Calculated properties

r2SCAN meta-GGA predicts that Y2PdPtAl4 (Amm2) has a mean atoms-in-molecules (AIM) charge on Y of 1.65 e, a mean atoms-in-molecules (AIM) charge on Pd of -3.24 e, a mean atoms-in-molecules (AIM) charge on Pt of -3.99 e and a mean atoms-in-molecules (AIM) charge on Al of 0.98 e.
r2SCAN meta-GGA gives potassium tetrafluoroiodate (KIF4) (#140) a mean atoms-in-molecules (AIM) charge on K of 0.92 e, a mean atoms-in-molecules (AIM) charge on I of 1.91 e and a mean atoms-in-molecules (AIM) charge on F of -0.71 e.
r2SCAN meta-GGA gives Rh5GeB2 (#71) a mean atoms-in-molecules (AIM) charge on Rh of -0.12 e, a mean atoms-in-molecules (AIM) charge on Ge of 0.29 e and a mean atoms-in-molecules (AIM) charge on B of 0.15 e.
r2SCAN meta-GGA gives lanthanum chromium tantalum nitride (La2CrTaN5) (#4) a mean atoms-in-molecules (AIM) charge on La of 1.92 e, a mean atoms-in-molecules (AIM) charge on Cr of 1.62 e, a mean atoms-in-molecules (AIM) charge on Ta of 2.46 e and a mean atoms-in-molecules (AIM) charge on N of -1.58 e.
r2SCAN+rVV10 gives calcium silver uranium selenide (CaAgUSe4) (#74) a mean atoms-in-molecules (AIM) charge on Ag of 0.42 e, a mean atoms-in-molecules (AIM) charge on Ca of 1.48 e, a mean atoms-in-molecules (AIM) charge on U of 2.01 e and a mean atoms-in-molecules (AIM) charge on Se of -0.98 e.
r2SCAN+rVV10 gives Hg2Br3F (#12) a mean atoms-in-molecules (AIM) charge on Hg of 0.86 e, a mean atoms-in-molecules (AIM) charge on Br of -0.34 e and a mean atoms-in-molecules (AIM) charge on F of -0.69 e.
r2SCAN meta-GGA gives CaNa2P4O12 (#125) a mean atoms-in-molecules (AIM) charge on Na of 0.90 e, a mean atoms-in-molecules (AIM) charge on Ca of 1.70 e, a mean atoms-in-molecules (AIM) charge on P of 3.86 e and a mean atoms-in-molecules (AIM) charge on O of -1.58 e.
r2SCAN meta-GGA predicts that silver palladium platinum fluoride (AgPdPtF6) (#102) has a mean atoms-in-molecules (AIM) charge on Ag of 0.87 e, a mean atoms-in-molecules (AIM) charge on Pd of 1.00 e, a mean atoms-in-molecules (AIM) charge on Pt of 1.87 e and a mean atoms-in-molecules (AIM) charge on F of -0.62 e.
r2SCAN+rVV10 gives C7H6CdN4S2 (#14) a mean atoms-in-molecules (AIM) charge on Cd of 1.26 e, a mean atoms-in-molecules (AIM) charge on C of 0.47 e, a mean atoms-in-molecules (AIM) charge on N of -1.36 e, a mean atoms-in-molecules (AIM) charge on H of 0.09 e and a mean atoms-in-molecules (AIM) charge on S of 0.17 e.
r2SCAN meta-GGA predicts that intermetallic SrY3In2 (#26) has a mean atoms-in-molecules (AIM) charge on Sr of 1.13 e, a mean atoms-in-molecules (AIM) charge on Y of 1.25 e and a mean atoms-in-molecules (AIM) charge on In of -2.44 e.
r2SCAN meta-GGA predicts that intermetallic MnPt6Ag (#123) has a mean atoms-in-molecules (AIM) charge on Mn of 1.15 e, a mean atoms-in-molecules (AIM) charge on Pt of -0.25 e and a mean atoms-in-molecules (AIM) charge on Ag of 0.33 e.
r2SCAN meta-GGA gives NiPdSe (Pnma) a mean atoms-in-molecules (AIM) charge on Ni of 0.29 e, a mean atoms-in-molecules (AIM) charge on Pd of 0.00 e and a mean atoms-in-molecules (AIM) charge on Se of -0.30 e.
r2SCAN meta-GGA predicts that intermetallic Ca8Mg (#139) has a mean atoms-in-molecules (AIM) charge on Ca of 0.29 e and a mean atoms-in-molecules (AIM) charge on Mg of -2.34 e.
r2SCAN meta-GGA gives intermetallic Ca2Pt2Cu (#71) a mean atoms-in-molecules (AIM) charge on Ca of 1.38 e, a mean atoms-in-molecules (AIM) charge on Pt of -1.31 e and a mean atoms-in-molecules (AIM) charge on Cu of -0.14 e.
r2SCAN meta-GGA predicts that scandium indium oxide (Sc6In2O) (#225) has a mean atoms-in-molecules (AIM) charge on Sc of 1.15 e, a mean atoms-in-molecules (AIM) charge on In of -2.43 e and a mean atoms-in-molecules (AIM) charge on O of -1.61 e.
r2SCAN+rVV10 gives C11H12N4O3S (#2) a mean atoms-in-molecules (AIM) charge on C of 0.44 e, a mean atoms-in-molecules (AIM) charge on H of 0.28 e, a mean atoms-in-molecules (AIM) charge on O of -1.27 e, a mean atoms-in-molecules (AIM) charge on N of -1.11 e and a mean atoms-in-molecules (AIM) charge on S of 0.12 e.
r2SCAN+U+rVV10 predicts that cesium strontium vanadium iodide (CsSrVI6) (#5) has a mean atoms-in-molecules (AIM) charge on Cs of 0.84 e, a mean atoms-in-molecules (AIM) charge on Sr of 1.54 e, a mean atoms-in-molecules (AIM) charge on V of 1.48 e and a mean atoms-in-molecules (AIM) charge on I of -0.64 e.
r2SCAN+rVV10 gives rubidium strontium mercury bromide (RbSrHgBr5) (#15) a mean atoms-in-molecules (AIM) charge on Rb of 0.87 e, a mean atoms-in-molecules (AIM) charge on Sr of 1.59 e, a mean atoms-in-molecules (AIM) charge on Hg of 0.72 e and a mean atoms-in-molecules (AIM) charge on Br of -0.64 e.
r2SCAN meta-GGA gives intermetallic Ba2CaMg3Sn4 (#115) a mean atoms-in-molecules (AIM) charge on Ba of 1.25 e, a mean atoms-in-molecules (AIM) charge on Ca of 1.31 e, a mean atoms-in-molecules (AIM) charge on Mg of 1.39 e and a mean atoms-in-molecules (AIM) charge on Sn of -1.99 e.
r2SCAN meta-GGA predicts that kappa-phase Re4Hf9B has a mean atoms-in-molecules (AIM) charge on Hf of 1.03 e, a mean atoms-in-molecules (AIM) charge on Re of -1.73 e and a mean atoms-in-molecules (AIM) charge on B of -2.32 e.
r2SCAN meta-GGA predicts that HoWC2 (Pnma) has a mean atoms-in-molecules (AIM) charge on Ho of 1.75 e, a mean atoms-in-molecules (AIM) charge on W of 1.61 e and a mean atoms-in-molecules (AIM) charge on C of -1.68 e.
r2SCAN meta-GGA predicts that D019 Co3Ti has a mean atoms-in-molecules (AIM) charge on Ti of 1.38 e and a mean atoms-in-molecules (AIM) charge on Co of -0.46 e.
r2SCAN meta-GGA predicts that CaRh2In5 (Immm) has a mean atoms-in-molecules (AIM) charge on Ca of 1.43 e, a mean atoms-in-molecules (AIM) charge on Rh of -1.07 e and a mean atoms-in-molecules (AIM) charge on In of 0.14 e.
r2SCAN meta-GGA gives AlB2-type manganese diboride a mean atoms-in-molecules (AIM) charge on Mn of 1.02 e and a mean atoms-in-molecules (AIM) charge on B of -0.51 e.
r2SCAN+rVV10 predicts that thallium silver rhenium oxide (TlAgRe2O8) (#12) has a mean atoms-in-molecules (AIM) charge on Tl of 0.91 e, a mean atoms-in-molecules (AIM) charge on Ag of 0.81 e, a mean atoms-in-molecules (AIM) charge on Re of 2.89 e and a mean atoms-in-molecules (AIM) charge on O of -0.94 e.
r2SCAN meta-GGA predicts that MgLi4SeO6 (#5) has a mean atoms-in-molecules (AIM) charge on Li of 0.90 e, a mean atoms-in-molecules (AIM) charge on Mg of 1.75 e, a mean atoms-in-molecules (AIM) charge on Se of 2.85 e and a mean atoms-in-molecules (AIM) charge on O of -1.37 e.
r2SCAN meta-GGA predicts that scandium zirconium silicide (Sc3Zr2Si3) (#193) has a mean atoms-in-molecules (AIM) charge on Sc of 1.37 e, a mean atoms-in-molecules (AIM) charge on Zr of 1.19 e and a mean atoms-in-molecules (AIM) charge on Si of -2.07 e.
r2SCAN meta-GGA gives intermetallic MgZrNiIr (#216) a mean atoms-in-molecules (AIM) charge on Mg of 1.59 e, a mean atoms-in-molecules (AIM) charge on Zr of 1.64 e, a mean atoms-in-molecules (AIM) charge on Ni of -0.87 e and a mean atoms-in-molecules (AIM) charge on Ir of -2.36 e.
r2SCAN meta-GGA predicts that LaTi4S8 (R-3m) has a mean atoms-in-molecules (AIM) charge on La of 1.94 e, a mean atoms-in-molecules (AIM) charge on Ti of 1.77 e and a mean atoms-in-molecules (AIM) charge on S of -1.13 e.
r2SCAN+rVV10 gives C8H12O4S (#4) a mean atoms-in-molecules (AIM) charge on C of 0.48 e, a mean atoms-in-molecules (AIM) charge on H of 0.06 e, a mean atoms-in-molecules (AIM) charge on O of -1.14 e and a mean atoms-in-molecules (AIM) charge on S of 0.02 e.
r2SCAN meta-GGA predicts that intermetallic La6AgIn5 (#65) has a mean atoms-in-molecules (AIM) charge on La of 1.23 e, a mean atoms-in-molecules (AIM) charge on Ag of -1.09 e and a mean atoms-in-molecules (AIM) charge on In of -1.26 e.
r2SCAN meta-GGA predicts that intermetallic YRh4In3 (#166) has a mean atoms-in-molecules (AIM) charge on Y of 1.65 e, a mean atoms-in-molecules (AIM) charge on Rh of -0.82 e and a mean atoms-in-molecules (AIM) charge on In of 0.55 e.